DFT results

Formula, Space group, System, Theory, Remark, Result
Au2Ag, "P6_3/mmc, no. 194", -, GGA-PBEsol, -, mean density of states in a window of roughly ±0.2 eV centred on E_F 0.255 states/eV per atom
MoReS4, P-6m2, -, SCAN, -, mean density of states in a window of roughly ±0.2 eV centred on E_F 0.565 states/eV per atom
VReSe4, "P-6m2, no. 187", -, DFT-LDA, -, mean density of states in a window of roughly ±0.2 eV centred on E_F 0.939 states/eV per atom; largest single-site spin moment (m_max) 0.000 Bohr magnetons
TiHfCN, "P4/mmm, no. 123", -, AM05, -, mean density of states in a window of roughly ±0.2 eV centred on E_F 0.276 states/eV per atom; average v_F 7.017 10⁵ m/s
NbW, "Cmmm, no. 65", "+1.5% uniaxial deformation along [010], cell otherwise fixed", optB88-vdW, -, mean density of states in a window of roughly ±0.2 eV centred on E_F 0.636 states/eV per atom; average v_F 7.460 10⁵ m/s; total energy per atom referenced to zero strain 3.965 meV atom⁻¹; axial stress under uniaxial loading (tensile positive) 4.673 GPa
HfTi3NbN5, "R3m, no. 160", -1% (0001) biaxial strain, DFT-LDA, -, mean density of states in a window of roughly ±0.2 eV centred on E_F 0.386 states/eV per atom
NiAs-type TiAs, P63/mmc, -, GGA-PBE, -, mean density of states in a window of roughly ±0.2 eV centred on E_F 0.836 states/eV per atom; average v_F 2.874 10⁵ m/s
Pb2Zr2N3Br3, "Pmm2, no. 25", -, r²SCAN, -, mean density of states in a window of roughly ±0.2 eV centred on E_F 0.375 states/eV per atom
ordered Hf0.5Zr0.5MoN2, "Pmm2, no. 25", using the HfZrTi2N4 cell parameters, GGA-PBEsol, -, mean density of states in a window of roughly ±0.2 eV centred on E_F 0.557 states/eV per atom
La2MoN2O2, P-6m2, at 2.5 GPa, GGA-PBEsol, -, mean density of states in a window of roughly ±0.2 eV centred on E_F 0.272 states/eV per atom; largest single-site spin moment (m_max) 0.850 Bohr magnetons
Ta6AgAl, "Pm-3, no. 200", "(001) biaxial strain, ε_∥ = +1.5%, ε_⊥ = 0", DFT-LDA, -, mean density of states in a window of roughly ±0.2 eV centred on E_F 1.425 states/eV per atom; total energy per atom referenced to zero strain 10.74 meV atom⁻¹; average in-plane stress (tensile positive) 6.771 GPa
HfSeTe, P3m1, -, GGA-PBE, -, mean density of states in a window of roughly ±0.2 eV centred on E_F 0.217 states/eV per atom; average v_F 4.196 10⁵ m/s
TiSSe, -, ultrathin sheet, RPBE, -, mean density of states in a window of roughly ±0.2 eV centred on E_F 0.191 states/eV per atom
LaAgLi, "P-6m2, no. 187", -, DFT-LDA, -, mean density of states in a window of roughly ±0.2 eV centred on E_F 0.967 states/eV per atom; average v_F 3.156 10⁵ m/s
Co2Pt2PdNi, "C2/m, no. 12", -1% (001) biaxial strain, BLYP, -, mean density of states in a window of roughly ±0.2 eV centred on E_F 1.088 states/eV per atom; DOS spin polarization near E_F -62.08 %; largest single-site spin moment (m_max) 1.895 Bohr magnetons
titanium disulfide (TiS2), "Fm-3m, no. 225", using the ZrS2 cell parameters, GGA-PBEsol, doubtful, mean density of states in a window of roughly ±0.2 eV centred on E_F 0.983 states/eV per atom
In2AlAsSb2, P3m1, -1.6% biaxial strain in the (0001) plane, GGA-PBEsol, doubtful, mean density of states in a window of roughly ±0.2 eV centred on E_F 0.047 states/eV per atom
CdCePd, "P-62m, no. 189", -, GGA-PBEsol, -, mean density of states in a window of roughly ±0.2 eV centred on E_F 2.729 states/eV per atom; DOS spin polarization near E_F 58.07 %; largest single-site spin moment (m_max) 0.510 Bohr magnetons
TiMoAl4, "Amm2, no. 38", +1% (010) biaxial strain, RPBE, -, mean density of states in a window of roughly ±0.2 eV centred on E_F 0.644 states/eV per atom
HfZr3C4, P4/mmm, +1% biaxial strain in the (001) plane, GGA-PBEsol, -, mean density of states in a window of roughly ±0.2 eV centred on E_F 0.149 states/eV per atom; total energy per atom referenced to zero strain 4.260 meV atom⁻¹; average in-plane stress (tensile positive) 5.360 GPa
TiVCSi, "R3m, no. 160", at 6 gigapascals, GGA-PBE, -, mean density of states in a window of roughly ±0.2 eV centred on E_F 0.789 states/eV per atom; average v_F 2.824 10⁵ m/s
Al2Cu, "I4/mmm, no. 139", "ε_[100] = -2%, uniaxial", GGA-PBEsol, -, mean density of states in a window of roughly ±0.2 eV centred on E_F 0.361 states/eV per atom; axial stress under uniaxial loading (tensile positive) -3.124 GPa
Sr2In2AlPb, "P3m1, no. 156", -, GGA-PBEsol, -, mean density of states in a window of roughly ±0.2 eV centred on E_F 0.545 states/eV per atom
Cr2Ga, "I4/mmm, no. 139", using the Cr2Al cell parameters, DFT-LDA, -, mean density of states in a window of roughly ±0.2 eV centred on E_F 0.867 states/eV per atom; average v_F 2.723 10⁵ m/s
NiCu, "Pmmn, no. 59", -, GGA-PBE, -, mean density of states in a window of roughly ±0.2 eV centred on E_F 0.971 states/eV per atom; average v_F 2.320 10⁵ m/s; DOS spin polarization near E_F -46.89 %; largest single-site spin moment (m_max) 0.308 Bohr magnetons
ordered Cd0.5Hg0.5Se, "P4/mmm, no. 123", Amm2 symmetry before relaxation, PBE+D3(BJ), -, mean density of states in a window of roughly ±0.2 eV centred on E_F 0.346 states/eV per atom; average v_F 5.708 10⁵ m/s; relative energy vs. the P4/mmm polymorph 0.00 meV atom⁻¹
KYNb2O6, "P4/mmm, no. 123", -, GGA-PBE, -, mean density of states in a window of roughly ±0.2 eV centred on E_F 0.310 states/eV per atom
ordered Ti0.75Hf0.25Si, "Pmmm, no. 47", -, GGA-PBE, -, mean density of states in a window of roughly ±0.2 eV centred on E_F 0.581 states/eV per atom
WC-type NbN, P-6m2, on the lattice of WN, PW91, -, mean density of states in a window of roughly ±0.2 eV centred on E_F 0.098 states/eV per atom
GaBBi2, P-4m2, at 4 GPa, PW91, -, mean density of states in a window of roughly ±0.2 eV centred on E_F 0.102 states/eV per atom
LiRhAl2, Fm-3m, +2% biaxial strain in the (001) plane, GGA-PBEsol, -, mean density of states in a window of roughly ±0.2 eV centred on E_F 0.371 states/eV per atom; average v_F 8.051 10⁵ m/s; total energy per atom referenced to zero strain 4.175 meV atom⁻¹; average in-plane stress (tensile positive) 2.711 GPa
Nb4VC5, "R-3m, no. 166", at 4 gigapascals, GGA-PBEsol, -, mean density of states in a window of roughly ±0.2 eV centred on E_F 0.416 states/eV per atom